First-principles data

Compound & Symmetry & Case & Functional & Remark & Net spin moment of the cell [μB] & Largest spin moment on one atom [μB] \\
\hline
antiferrodistortive strontium titanate & - & Na replacing Ti (Na_Ti), 1 of 8 replaced & OFR2 & doubtful: the moment doesn't fit the electron count, so bands are partly filled on this k-mesh & 1.627 & 0.200 \\
trigonal GaAlPAs & P3m1 & neutral Al-on-P antisite (Al_P), supercell of 36 atoms & PBEsol+D3(BJ) & doubtful: the moment doesn't fit the electron count, so bands are partly filled on this k-mesh & 0.745 & 0.223 \\
rhombohedral Sc2ZnO4 & R3m & Ti replacing Sc (Ti_Sc) (4-fold site), 1 of 8 replaced & BLYP & - & 1 & 0.591 \\
hexagonal dipotassium ditelluride & P63/mmc & Sb replacing Te (Sb_Te), 1 of 16 replaced & HSE & - & 1 & 0.431 \\
orthorhombic CaZnO2 & Pnma & Ag replacing Ca (Ag_Ca), 1 of 8 replaced & EV93 & - & 0.992 & 0.312 \\
tetragonal Cs3CoCl5 & I4/mcm & Br replacing Cl (Br_Cl) (next to 1 Co), 1 of 20 replaced & GGA-PBEsol & - & 12 & 2.363 \\
monoclinic LiPbBr3 & P21/m & Ga replacing Pb (Ga_Pb), 1 of 6 replaced & MS1 & - & 0.998 & 0.383 \\
triclinic RbICl & P-1 & Ca replacing Rb (Ca_Rb), 1 of 10 replaced & BEEF-vdW & - & 1.001 & 0.327 \\
rhombohedral Rb3PoH & R-3m & neutral vacant H site (Va_H), supercell of 35 atoms & r²SCAN & - & 1 & 0.021 \\
cubic CaLa2O4 & Fd-3m & F replacing O (F_O), 1 of 16 replaced & GGA-PBEsol & - & 1 & 0.089 \\
chalcopyrite cadmium germanium phosphide & I-42d & Co replacing Ge (Co_Ge), 1 of 8 replaced & LDA & - & 1 & 0.619 \\
rhombohedral LiSc2TaO6 & R3 & neutral vacant Sc site (Va_Sc) (site 2 of 2), supercell of 70 atoms & r²SCAN & - & 1 & 0.765 \\